Simulation summary

crystal; case; method; remark; binding energy (positive if bound) relative to a free H atom and a free OH radical (charge 0 before and after) [eV]; binding energy (positive if bound) relative to a free H atom and a free OH radical (Fermi level at the VBM of Si) [eV]; binding energy (positive if bound) relative to a free H atom and a free OH radical (Fermi level at mid-gap of Si) [eV]; binding energy (positive if bound) relative to a free H atom and a free OH radical (Fermi level at the CBM of Si) [eV]
a regular Si-Si bond with added H and OH near the interface of Si4O5N2 on Si(001); 0.1 Å into the amorphous Si4O5N2 from interface 2; HISS; "one site in one model; a lower state of another sort isn't counted; a lower structure may be missing; its depth differs with its charge; not checked against measurements"; 5.52; 5.52; 5.52; 5.52